Simulation summary

alpha-alumina (#167), Mg substituting for Al paired with Y substituting for Al, charge +1, spin 1, about C1 symmetry, nucleus: O with 4 Al at 1.88 to 2.05 Å, 2.44 Å from the atom with the most spin by r²SCAN on HSE06 geometries (remark: in a test radical the isotropic part was over 25% off the all-electron value) => ¹⁷O A_iso -15.0 MHz, anisotropic ¹⁷O hyperfine coupling constant b (A∥ = a + 2b) -16.0 MHz
monoclinic HfO2 (P21/c), Zr on Hf's site next to a vacancy of O, charge -1, spin 1/2, on the O site with 4 Hf at a mean 2.20 Å, about C1 symmetry, nucleus: O with 4 Hf at 2.12 to 2.26 Å, 3.89 Å from the atom with the most spin by DFT-HSE06 => ¹⁷O A_iso -4.83 MHz, anisotropic ¹⁷O hyperfine coupling constant b (A∥ = a + 2b) -3.09 MHz, nuclear quadrupole coupling constant of ¹⁷O -1.35 MHz, EFG asymmetry parameter η 0.19, spin-up minus spin-down electron count in the atom's Voronoi cell 0.040 electrons, local s-channel spin population (PAW-sphere projection) 0.001 electrons